| compound | space group | system | method | result |
|---|---|---|---|---|
| GdYAsI2 | P3m1 | - | r2SCAN+rVV10 | Y–As nearest-neighbor distance 2.85 Å; Gd–As nearest-neighbor distance 2.88 Å; Y–I nearest-neighbor distance 3.13 Å; Gd–I nearest-neighbor distance 3.15 Å |
| Ac<sub>2</sub>SiI<sub>2</sub> | R-3m, #166 | - | r2SCAN+rVV10 | ΔE(VB1–VB2) 0.00 eV |
| CsGa<sub>2</sub>H<sub>3</sub>P<sub>2</sub>O<sub>10</sub> | P2<sub>1</sub>/c, #14 | - | r²SCAN | energy above the ground-state hull 0.0 meV/atom; cohesive energy E<sub>c</sub> 4.75 eV/atom; crystallographic density D<sub>x</sub> 3.80 g/cm³ |
| SrMgAu<sub>2</sub>Si | I-4m2, #119 | - | r²SCAN | imaginary part of the dielectric constant due to interband transitions at 3 eV 8.2; imaginary part of the dielectric constant due to interband transitions at 5 eV 5.1 |
| La<sub>4</sub>MnZn | C2/m, #12 | - | r²SCAN | lanthanum 5d occupation number per atom 2.5; band center ε_5d − E<sub>F</sub> of occupied La states -1.06 eV; lanthanum 4f occupation number per atom 0.1; band center ε_4f − E<sub>F</sub> of occupied La states -0.71 eV; manganese 3d occupation number per atom 5.4; band center ε_3d − E<sub>F</sub> of occupied Mn states -3.57 eV |
| C9H11ClCu2O10 | Cmcm | - | r2SCAN+rVV10 | band-gap shift per unit pressure 63.0 meV/GPa; computed band-gap deformation potential dE_g/d ln V -1.20 eV; computed direct band gap deformation potential ∂E<sub>g</sub>,dir/∂ln V -1.20 eV; relative change in magnetic moment per unit volumetric strain, (dM/M)/(dV/V) -0.04; bulk modulus under hydrostatic loading 19.0 GPa |
| Y<sub>3</sub>Ga<sub>5</sub>HfO<sub>14</sub> | P321, #150 | - | r²SCAN | energy above the ground-state hull 75 meV/atom; cohesive energy E<sub>c</sub> 6.03 eV/atom; crystallographic density D<sub>x</sub> 5.97 g/cm³; DFT+SOC formation energy -2.873 eV/atom |
| Mg4RhPd3 | R-3m | - | r²SCAN | average atomic basin volume of magnesium from Bader analysis 5.4 Å^3; average atomic basin volume of rhodium from Bader analysis 26.0 Å^3; average atomic basin volume of palladium from Bader analysis 25.0 Å^3 |
| Ca<sub>6</sub>Pb<sub>2</sub>NH | Fm-3m, #225 | - | r²SCAN | conduction-band effective mass 0.23 m₀ |
| K<sub>4</sub>CaPu<sub>3</sub>O<sub>12</sub> | Im-3m, #229 | - | r²SCAN | modulus of the Pu atomic spin moment with SO coupling 1.79 μB; total spin magnetic moment with spin-orbit coupling 5.65 μB per formula unit |
| NaZn(OH)3 | P42bc | - | r²SCAN | O–H nearest-neighbor distance 0.97 Å; Zn–O nearest-neighbor distance 1.94 Å; Na–O nearest-neighbor distance 2.34 Å |
| Ta<sub>10</sub>W | C2/m, #12 | - | r²SCAN | imaginary part of the dielectric constant due to interband transitions at 0.5 eV 58; imaginary part of the dielectric constant due to interband transitions at 0.75 eV 19; imaginary part of the dielectric constant due to interband transitions at 1 eV 9.9; imaginary part of the dielectric constant due to interband transitions at 1.25 eV 8.1; imaginary part of the dielectric constant due to interband transitions at 1.5 eV 7.6; imaginary part of the dielectric constant due to interband transitions at 2 eV 8.3 |
| C<sub>12</sub>H<sub>12</sub>I<sub>2</sub>N<sub>2</sub>Zn | C2/c, #15 | - | r2SCAN+rVV10 shifted to the HSE06 gap | refractive index at 589 nm in a direction 16° from the a axis 1.75; RI at 589 nm (along b) 1.98; refractive index n for 589 nm light polarised at 31° to the c axis 2.08 |
| ScRuSn | I4/mmm, #139 | - | r²SCAN | unscreened free-carrier plasma energy ħω_p 3.18 eV; lowest of the three principal unscreened plasma energies 1.60 eV; lowest plasmon energy 14.26 eV; solar absorptance at zero transmittance 50 %; fraction of daylight transmitted by a 10-nm-thick film 17 %; bandwidth of hyperbolic dispersion 0.01 eV |
| CsK<sub>2</sub>AuO<sub>2</sub> | Pnma, #62 | - | r²SCAN | zz component of the Cs electric-field-gradient tensor in its principal axis system -10.4 ×10²¹ V/m²; electric field gradient asymmetry η at the cesium nucleus 0.15; Cs NQCC (absolute value) 0.866 MHz; Cs NQR frequency ν<sub>NQR</sub> (highest line) 0.185 MHz; zz component of the K electric-field-gradient tensor in its principal axis system 3.49 ×10²¹ V/m²; electric field gradient asymmetry η at the potassium nucleus 0.42 |
| Cs<sub>2</sub>KInBi<sub>2</sub> | Ibam, #72 | - | r2SCAN+rVV10 | K NQCC (absolute value) 2.96 MHz; K NQR frequency ν<sub>NQR</sub> (highest line) 1.60 MHz; zz component of the In electric-field-gradient tensor in its principal axis system 1.28 ×10²¹ V/m²; electric field gradient asymmetry η at the indium nucleus 0.51; In NQCC (absolute value) 23.8 MHz; In NQR frequency ν<sub>NQR</sub> (highest line) 3.89 MHz |
| La<sub>2</sub>RhGa<sub>3</sub> | Fmmm, #69 | - | r²SCAN | zz component of the Rh electric-field-gradient tensor in its principal axis system 14.8 ×10²¹ V/m²; electric field gradient asymmetry η at the rhodium nucleus 0.04 |
| (NH<sub>4</sub>)<sub>2</sub>Be<sub>2</sub>NiF<sub>8</sub>·6H<sub>2</sub>O | P2<sub>1</sub>/c, #14 | - | r2SCAN+U+rVV10 | zz component of the N electric-field-gradient tensor in its principal axis system -0.38 ×10²¹ V/m²; electric field gradient asymmetry η at the nitrogen nucleus 0.15; N NQCC (absolute value) 0.186 MHz; N NQR frequency ν<sub>NQR</sub> (highest line) 0.146 MHz; zz component of the Be electric-field-gradient tensor in its principal axis system -0.06 ×10²¹ V/m²; electric field gradient asymmetry η at the beryllium nucleus 0.60 |
| IrTe<sub>8</sub>I<sub>5</sub> | P-1, #2 | 193Ir Mössbauer parameters | r2SCAN+rVV10 | δ<sub>IS</sub> (Ir, rel. to Ir metal) -0.84 mm/s |
| Th2SbON | I-4m2 | - | r²SCAN | ΔE(VB1–VB2) 0.00 eV |
| Y<sub>4</sub>CuAl<sub>3</sub> | P4/mmm, #123 | - | r²SCAN | imaginary part of the dielectric constant due to interband transitions at 3 eV 14; imaginary part of the dielectric constant due to interband transitions at 5 eV 5.9 |
| CuNiSe<sub>2</sub> | P-1, #2 | - | r²SCAN | imaginary part of the dielectric constant due to interband transitions at 0.5 eV 57; imaginary part of the dielectric constant due to interband transitions at 0.75 eV 43; imaginary part of the dielectric constant due to interband transitions at 1 eV 32; imaginary part of the dielectric constant due to interband transitions at 1.25 eV 25; imaginary part of the dielectric constant due to interband transitions at 1.5 eV 19; imaginary part of the dielectric constant due to interband transitions at 2 eV 11 |
| Sr(O<sub>2</sub>)Br<sub>2</sub> | C2/m, #12 | - | r2SCAN+rVV10 | energy above the ground-state hull 49 meV/atom; cohesive energy E<sub>c</sub> 3.55 eV/atom; crystallographic density D<sub>x</sub> 3.10 g/cm³ |
| C20H12FeN8Pd | P-1 | - | r2SCAN+rVV10 | average Fe Bader charge 1.42 e; average Pd Bader charge 0.64 e; average C Bader charge 0.28 e; average N Bader charge -1.08 e; average H Bader charge 0.09 e |
| Y2In3Ge | Pmm2 | - | r²SCAN | real permittivity ε′ at 633 nm -2.7; imaginary part of the relative permittivity at 633 nm 24 |
| CrZn<sub>3</sub> | Cmcm, #63 | - | r²SCAN | chromium 3d occupation number per atom 5.4; band center ε_3d − E<sub>F</sub> of occupied Cr states -2.01 eV; zinc 3d occupation number per atom 10; band center ε_3d − E<sub>F</sub> of occupied Zn states -7.66 eV |
| LiTl3Th2Te6 | C2/m | - | r2SCAN+rVV10 | average atomic basin volume of lithium from Bader analysis 4.7 Å^3; average atomic basin volume of thallium from Bader analysis 32.4 Å^3; average atomic basin volume of thorium from Bader analysis 24.1 Å^3; average atomic basin volume of tellurium from Bader analysis 45.5 Å^3 |
| In<sub>3</sub>IBrCl | P2<sub>1</sub>/m, #11 | - | r2SCAN+rVV10 | average In Bader charge 0.68 e; average I Bader charge -0.63 e; average Br Bader charge -0.69 e; average Cl Bader charge -0.73 e |
| RbAgAuBr6 | P1 | - | r2SCAN+rVV10 shifted to the HSE06 gap | refractive index n for 589 nm light polarised at 42° to the c axis 1.81; refractive index at 589 nm in a direction 21° from the a axis 2.41; refractive index at 589 nm in a direction 37° from the b axis 2.76 |
| WRu<sub>4</sub>Ga<sub>3</sub> | R-3m, #166 | - | r²SCAN | rigidity modulus 108 GPa; elastic modulus (E) 284 GPa; Poisson's coefficient ν 0.31; crystallographic density D<sub>x</sub> 11.9 g/cm³; bulk modulus under hydrostatic loading 252 GPa; universal elastic anisotropy (A<sub>U</sub>) 0.01 |
| C16H12CoO6 | P21/c | - | r2SCAN+rVV10 | conduction-band effective mass 2.30 m₀ |
| PrIr2B2 | Fddd | - | r²SCAN | unscreened plasma frequency 3.87 eV; r.m.s. Fermi speed 4.55 ×10⁵ m/s; λ × ρ<sub>0</sub> 16.3 ×10⁻¹⁶ Ω m²; ω<sub>p</sub>,min 3.19 eV; maximum plasma frequency 4.74 eV; ρ × λ (best axis) 11.7 ×10⁻¹⁶ Ω m² |